Simulation summary

When the (11$\bar{2}$0) surface plane of TiMoC (space group P3m1) (4.5 Å thick layer) is calculated with DFT (PBE), the surface formation energy is 2.9 J/m².

We ran DFT (LDA) on the (001) surface plane of Ta$_{3}$Ge$_{4}$Si$_{2}$ (space group C222) (20.0 Å thick layer) (remark: doubtful: it includes the strain energy of another functional's geometry) and found that its surface formation energy is 2.1 J/m².

When the (010) surface plane of Pt$_{2}$GeSi (space group P2$_{1}$/m) (7.3 Å thick layer) is calculated with PET-OMat-S (machine-learned potential), the surface formation energy is 1.2 J/m².

We ran DFT (PBE) on the (10$\bar{1}$0) surface plane of PtFe (space group R$\bar{3}$m) (6.3 Å thick layer) and found that its surface formation energy is 1.8 J/m².

We ran revPBE on the (100) surface of LaIrGe3 (space group I4mm) (4.5 Å film) (remark: doubtful: it includes the strain energy of another functional's geometry) and found that its surface formation energy is 0.9 J/m².

When the (100) surface plane of CuAl$_{5}$ (space group Cmmm) (7.9 Å thick layer) is calculated with PET-MAD-S 1.6 (machine-learned potential), the surface formation energy is 1.2 J/m².

We ran DFT (PBEsol) on the (010) surface of MoGeSi (space group P21/m) (5.1 Å film) (remark: doubtful: it includes the strain energy of another functional's geometry) and found that its surface formation energy is 2.2 J/m².

We ran PW91 on the (10$\bar{1}$0) surface plane of PdNi (space group R$\bar{3}$m) (6.1 Å thick layer) (remark: doubtful: it includes the strain energy of another functional's geometry) and found that its surface formation energy is 1.8 J/m².

We ran r²SCAN+SOC on the (11$\bar{2}$0) surface plane of ZrSiC$_{2}$ (space group P3m1) (6.6 Å thick layer) (remark: doubtful: it includes the strain energy of another functional's geometry) and found that its surface formation energy is 1.4 J/m².

In experiments on Mo (bcc, Im-3m), the mean surface energy is 2.2 J/m². We ran PET-OMat-S (machine-learned potential) on the (111) surface of Mo (space group Im-3m) (8.1 Å film) and found that its surface formation energy is 3.1 J/m².

When the (010) surface plane of Ru$_{3}$NiPt$_{2}$Al$_{6}$ (space group Cmmm) (12.8 Å thick layer) is calculated with MACE-MPA-0 (machine-learned potential), the surface formation energy is 1.6 J/m².

We ran DFT (PBE) on the (110) surface plane of half-Heusler hafnium nickel tin (space group F$\bar{4}$3m) (10.8 Å thick layer) and found that its surface formation energy is 1.9 J/m².

When the (10$\bar{1}$0) surface plane of W$_{2}$MoN$_{3}$ (space group P$\bar{6}$2m) (17.2 Å thick layer) is calculated with PET-MAD-S 1.6 (machine-learned potential), the surface formation energy is 2.2 J/m².

Experiment gives TiO2 (rutile, P42/mnm) a mean surface energy of 2.2 J/m² (anhydrous surface). We ran MACE-MPA-0+D3(BJ) (machine-learned potential) on the (001) surface plane of baddeleyite-type titanium dioxide (10.0 Å thick layer) (remark: doubtful: the cells may differ in a second way, such as a distortion that only some of them made, so their differences needn't come from the stated change) and found that its surface formation energy is 1.0 J/m².

When SiO2 (amorphous) is measured, the mean surface energy is 0.26 J/m² (296 K, total surface energy (enthalpy), heat of solution). When the (110) surface plane of orthorhombic tridymite (silica) (space group C222$_{1}$) (4.4 Å thick layer) is calculated with BKS (force field), the surface formation energy is 1.4 J/m².

We ran MACE-MPA-0 (machine-learned potential) on the (010) surface plane of CdZn$_{3}$O$_{4}$ (space group Cm) (6.6 Å thick layer) and found that its surface formation energy is 0.8 J/m².

In the lab, Cu (Fm-3m) shows a mean surface energy of 1.65 J/m² (solid-vapour). We ran DFT (PBEsol) on the (0001) surface of hcp Cu (space group P63/mmc) (6.2 Å film) and found that its surface formation energy is 1.6 J/m².

When the (11$\bar{2}$0) surface plane of HfZrCN (space group R3m) (6.5 Å thick layer) is calculated with DFT (r2SCAN) (remark: doubtful: it includes the strain energy of another functional's geometry), the surface formation energy is 3.3 J/m².

When the (001) surface plane of scheelite-type strontium molybdate (6.1 Å thick layer) is calculated with DFT (PBEsol) (remark: doubtful: it includes the strain energy of another functional's geometry), the surface formation energy is 0.4 J/m².

We ran EAM (force field) on the (111) surface of Ti3Ag (space group Pm-3m) (7.0 Å film) and found that its surface formation energy is 1.2 J/m².

When the (010) surface of TiGeSi (space group Imm2) (3.5 Å film) is calculated with DFT (r2SCAN) (remark: doubtful: it includes the strain energy of another functional's geometry), the surface formation energy is 1.2 J/m².

We ran DFT (r2SCAN) on the (010) surface plane of GeSe$_{2}$ (germanium diselenide) (space group Fdd2) (10.1 Å thick layer) (remark: doubtful: it includes the strain energy of another functional's geometry) and found that its surface formation energy is 0.3 J/m².

We ran WC on the (100) surface plane of ZrCuSiAs (space group P4/nmm) (3.6 Å thick layer) (remark: doubtful: it includes the strain energy of another functional's geometry) and found that its surface formation energy is 1.7 J/m².

When the (010) surface plane of YF$_{3}$ (yttrium fluoride) (space group Pnma) (10.4 Å thick layer) is calculated with SCAN (remark: doubtful: it includes the strain energy of another functional's geometry), the surface formation energy is 0.6 J/m².

When the (100) surface of Ga2Al2P3Cl3 (space group C2) (20.5 Å film) is calculated with PET-OMat-S (machine-learned potential), the surface formation energy is 0.4 J/m².

We ran DFT (PBEsol) on the (100) surface plane of D022 titanium trialuminide (space group I4/mmm) (5.7 Å thick layer) and found that its surface formation energy is 2.0 J/m².

We ran DFT (PBE) on the (100) surface of HfTiN (space group Pmn21) (7.9 Å film) and found that its surface formation energy is 2.4 J/m².

When the (0001) surface of K2O (space group P-3) (4.5 Å film) is calculated with PBE+D3(BJ) (remark: doubtful: it includes the strain energy of another functional's geometry), the surface formation energy is 0.2 J/m².

When the (11$\bar{2}$0) surface plane of MnFeSe$_{2}$ (space group P$\bar{3}$m1) (3.8 Å thick layer) is calculated with PET-OMat-S (machine-learned potential), the surface formation energy is 0.1 J/m².

We ran PET-OMat-S (machine-learned potential) on the (001) surface plane of TiSe (titanium monoselenide) (space group Pnma) (6.2 Å thick layer) and found that its surface formation energy is 0.6 J/m².

We ran DFT (r2SCAN) on the (001) surface of CoNiSi2 (space group P21) (4.4 Å film) (remark: doubtful: it includes the strain energy of another functional's geometry) and found that its surface formation energy is 1.4 J/m².

When the (10$\bar{1}$1) surface plane of Au$_{2}$In$_{3}$Sn (space group R$\bar{3}$m) (4.0 Å thick layer) is calculated with SevenNet-l3i5 (machine-learned potential), the surface formation energy is 0.5 J/m².